Computed values

yttrium osmium silicide YOs₂Si₂ (I4/mmm, No. 139)
functional: LDA+U+SOC
electronic DOS in a window of about ±0.4 eV centered on the Fermi energy: 0.573 states/eV per atom

Ba3Lu2O7 (I4/mmm), +2% biaxial strain in the (110) plane
functional: hybrid DFT (HSE06)
electronic DOS in a window of about ±0.4 eV centered on the Fermi energy: 0.748 states/eV per atom
E_strain: 7.029 meV/atom
average in-plane stress (tensile positive): 3.106 GPa

Au3 Cu3 Hf3 Ti2 Zr1 (Cmm2, No. 35), +2.4% strain applied along the [001] axis
functional: HISS
electronic DOS in a window of about ±0.4 eV centered on the Fermi energy: 0.411 states/eV per atom
E_strain: 4.055 meV/atom
uniaxial stress σ (positive in tension): 2.864 GPa

BaCa3Pb8 (R32)
functional: DFT (LDA)
electronic DOS in a window of about ±0.4 eV centered on the Fermi energy: 0.443 states/eV per atom

In-Sn-Bi compound InSnBi (Cm, No. 8)
functional: DFT (LDA)
electronic DOS in a window of about ±0.4 eV centered on the Fermi energy: 0.528 states/eV per atom

indium tin telluride InSnTe₃ (P3̄1m, No. 162)
functional: rVV10
electronic DOS in a window of about ±0.4 eV centered on the Fermi energy: 0.287 states/eV per atom
G_VRH: 9.54 GPa
Young's modulus (Voigt–Reuss–Hill average): 25.36 GPa
elastic stiffness coefficient c11: 57.36 GPa
elastic stiffness coefficient c12: 23.17 GPa
elastic stiffness coefficient c13: 12.33 GPa

W3VSe4Te4 (Pmm2)
functional: rev-vdW-DF2
electronic DOS in a window of about ±0.4 eV centered on the Fermi energy: 0.320 states/eV per atom

Sc3Hf2AlRh6 (Immm), -3.6% biaxial strain in the (010) plane, other dimensions held
functional: AM05
electronic DOS in a window of about ±0.4 eV centered on the Fermi energy: 0.594 states/eV per atom

Ti-Nb-Mo-Al compound TiNbMoAl (P4mm, No. 99)
functional: DFT (r2SCAN)
electronic DOS in a window of about ±0.4 eV centered on the Fermi energy: 0.528 states/eV per atom

Ba2Zn2GePb (Amm2)
functional: AM05
electronic DOS in a window of about ±0.4 eV centered on the Fermi energy: 0.403 states/eV per atom

ZrSc3Mo6Cr2 (R3m)
functional: AM05
electronic DOS in a window of about ±0.4 eV centered on the Fermi energy: 1.013 states/eV per atom

B3 Bi1 P2 (P3m1, No. 156), at the lattice parameters of B₃P₂Sb
functional: DFT (LDA)
electronic DOS in a window of about ±0.4 eV centered on the Fermi energy: 0.098 states/eV per atom

Sc-Hf-Rh compound ScHfRh₂ (Fm3̄m, No. 225)
functional: DFT (LDA)
electronic DOS in a window of about ±0.4 eV centered on the Fermi energy: 0.709 states/eV per atom

hafnium aluminum carbide Hf₂AlC (C2/m, No. 12)
functional: rev-vdW-DF2
electronic DOS in a window of about ±0.4 eV centered on the Fermi energy: 0.327 states/eV per atom

Zr-Pd-Zn compound Zr₃PdZn₂ (P4/mmm, No. 123)
functional: DFT (r2SCAN)
electronic DOS in a window of about ±0.4 eV centered on the Fermi energy: 0.731 states/eV per atom

calcium indium bismuth antimonide Ca₃In₆Bi₂Sb (C2/m, No. 12)
functional: DFT-PBEsol
electronic DOS in a window of about ±0.4 eV centered on the Fermi energy: 0.439 states/eV per atom
mixing enthalpy with respect to P4/mmm CaIn₂Bi and P4/mmm CaIn₂Sb: 0.526 meV/atom

ZrSe (Pnma), on the lattice of TiSe
functional: hybrid DFT (HSE06)
electronic DOS in a window of about ±0.4 eV centered on the Fermi energy: 0.257 states/eV per atom

Ti2NbAlC2 (P3m1)
functional: r²SCAN+rVV10
electronic DOS in a window of about ±0.4 eV centered on the Fermi energy: 0.315 states/eV per atom

hafnium zirconium titanium nitride Hf₂ZrTi₃N₆ (C2/m, No. 12)
functional: MS1
electronic DOS in a window of about ±0.4 eV centered on the Fermi energy: 0.380 states/eV per atom

NbMoAl10 (P312)
functional: revTPSS
electronic DOS in a window of about ±0.4 eV centered on the Fermi energy: 0.423 states/eV per atom

gadolinium lanthanum oxide GdLaO₂ (C2/m, No. 12)
functional: optPBE-vdW
electronic DOS in a window of about ±0.4 eV centered on the Fermi energy: 0.701 states/eV per atom
electron spin polarization in an energy window around E_F: -44.02 %
largest atomic spin magnetic moment: 6.655 μ_B

YZrSb2 (C2/m)
functional: r²SCAN+SOC
electronic DOS in a window of about ±0.4 eV centered on the Fermi energy: 0.475 states/eV per atom

Sc2InAl3Sb6 (Pm)
functional: r²SCAN+SOC
electronic DOS in a window of about ±0.4 eV centered on the Fermi energy: 0.355 states/eV per atom

Zr-Co-Zn-Ag compound Zr₄Co₄ZnAg (C2/m, No. 12)
functional: DFT (LDA)
electronic DOS in a window of about ±0.4 eV centered on the Fermi energy: 0.946 states/eV per atom